First-principles data

| Crystal | Symmetry | System | Theory | Remark | Highest Γ-point phonon frequency [1/cm] | experiment |
|---|---|---|---|---|---|---|
| MnCo3Ga4 | P4/mmm | +1% uniaxial strain along [001] | PET-OMat-S (machine-learned potential) | doubtful: it relaxed to a cell whose proportions differ from the given one's by over 8%; without LO-TO splitting | 246 | - |
| rhombohedral BiFeO3 | R3c | -1% biaxial strain in the (0001) plane | DFT (PBEsol) | without LO-TO splitting | 573 | unstrained BiFeO3 (rhombohedral R3c): highest zone-centre phonon = 525 cm⁻¹ (bulk sample, E mode, Raman spectroscopy) |